DFT results

According to PBEsol+DMFT at 600 K, paramagnetic, tetragonal GaMnSr2O5 [P4/nmm] (double counting: following, kelvin: 600) has a paramagnetic DFT+DMFT gap of 1.9 eV, a max. long-lived local moment mz (DMFT, PM phase) of 3.9 μB and a largest single-axis instantaneous local moment from dynamical mean-field theory of 3.95 μB.
According to PBEsol+DMFT at 600 K, paramagnetic, CrRuCl6 [C2] (double counting: following, kelvin: 600) has a paramagnetic DFT+DMFT gap of 0.5 eV and a max. long-lived local moment mz (DMFT, PM phase) of 3.1 μB.
According to PBEsol+DMFT at 600 K, paramagnetic, BaNiCo3O8 [R-3m] (double counting: following, kelvin: 600) has a paramagnetic DFT+DMFT gap of 0.0 eV, a max. long-lived local moment mz (DMFT, PM phase) of 1.6 μB and a largest single-axis instantaneous local moment from dynamical mean-field theory of 1.74 μB.
According to PBEsol+DMFT at 600 K, paramagnetic, O3-type sodium chromium disulfide [R-3m] (double counting: following, kelvin: 600) has a paramagnetic DFT+DMFT gap of 1.6 eV, a max. long-lived local moment mz (DMFT, PM phase) of 3.1 μB and a largest single-axis instantaneous local moment from dynamical mean-field theory of 3.32 μB.
According to PBEsol+DMFT at 600 K, paramagnetic, CaCoSi2O6 [C2/c] (double counting: following, kelvin: 600) has a paramagnetic DFT+DMFT gap of 4.6 eV, a max. long-lived local moment mz (DMFT, PM phase) of 2.9 μB and a largest single-axis instantaneous local moment from dynamical mean-field theory of 2.90 μB.
At the PBEsol+DMFT at 600 K, paramagnetic level, rhombohedral Ni2YLaO6 [R3] (double counting: following, kelvin: 600) shows a paramagnetic DFT+DMFT gap of 0.8 eV, a max. long-lived local moment mz (DMFT, PM phase) of 1.6 μB and a largest single-axis instantaneous local moment from dynamical mean-field theory of 1.73 μB.
According to PBEsol+DMFT at 600 K, paramagnetic, Ca2MnO3 [P-3m1] (double counting: following, kelvin: 600) has a paramagnetic DFT+DMFT gap of 3.9 eV, a max. long-lived local moment mz (DMFT, PM phase) of 4.9 μB and a largest single-axis instantaneous local moment from dynamical mean-field theory of 4.87 μB.
At the PBEsol+DMFT at 600 K, paramagnetic level, orthorhombic MnBe2O3 [Cmc21] (double counting: following, kelvin: 600) shows a paramagnetic DFT+DMFT gap of 5.0 eV, a max. long-lived local moment mz (DMFT, PM phase) of 4.8 μB and a largest single-axis instantaneous local moment from dynamical mean-field theory of 4.86 μB.
At the PBEsol+DMFT at 600 K, paramagnetic level, cubic potassium hexachloromanganate(IV) [Fm-3m] (double counting: following, kelvin: 600) shows a paramagnetic DFT+DMFT gap of 1.8 eV and a max. long-lived local moment mz (DMFT, PM phase) of 3.2 μB.
According to PBEsol+DMFT at 600 K, paramagnetic, tetragonal MnRb2Cl5 [P4/nmm] (double counting: following, kelvin: 600) has a paramagnetic DFT+DMFT gap of 1.4 eV, a max. long-lived local moment mz (DMFT, PM phase) of 4.0 μB and a largest single-axis instantaneous local moment from dynamical mean-field theory of 4.12 μB.
At the PBEsol+DMFT at 600 K, paramagnetic level, rhombohedral manganese orthovanadate [R-3m] (double counting: following, kelvin: 600) shows a paramagnetic DFT+DMFT gap of 2.8 eV, a max. long-lived local moment mz (DMFT, PM phase) of 4.8 μB and a largest single-axis instantaneous local moment from dynamical mean-field theory of 4.82 μB.
According to PBEsol+DMFT at 600 K, paramagnetic, tetragonal FeAgKTe2 [I-4m2] (double counting: following, kelvin: 600) has a paramagnetic DFT+DMFT gap of 1.1 eV, a max. long-lived local moment mz (DMFT, PM phase) of 3.8 μB and a largest single-axis instantaneous local moment from dynamical mean-field theory of 3.85 μB.
According to PBEsol+DMFT at 600 K, paramagnetic, rhombohedral NbMnI6 [R3] (double counting: following, kelvin: 600) has a paramagnetic DFT+DMFT gap of 0.0 eV, a max. long-lived local moment mz (DMFT, PM phase) of 4.8 μB and a largest single-axis instantaneous local moment from dynamical mean-field theory of 4.82 μB.
According to PBEsol+DMFT at 600 K, paramagnetic, tetragonal TcSrBaO4 [P4/nmm] (double counting: following, kelvin: 600) has a paramagnetic DFT+DMFT gap of 0.8 eV, a max. long-lived local moment mz (DMFT, PM phase) of 2.5 μB and a largest single-axis instantaneous local moment from dynamical mean-field theory of 2.79 μB.
At the PBEsol+DMFT at 600 K, paramagnetic level, monoclinic MnMg2O3 [P2/c] (double counting: following, kelvin: 600) shows a paramagnetic DFT+DMFT gap of 4.5 eV, a max. long-lived local moment mz (DMFT, PM phase) of 4.8 μB and a largest single-axis instantaneous local moment from dynamical mean-field theory of 4.86 μB.
At the PBEsol+DMFT at 600 K, paramagnetic level, SrMnSi2O6 [C2/c] (double counting: following, kelvin: 600) shows a paramagnetic DFT+DMFT gap of 4.9 eV, a max. long-lived local moment mz (DMFT, PM phase) of 4.9 μB and a largest single-axis instantaneous local moment from dynamical mean-field theory of 4.87 μB.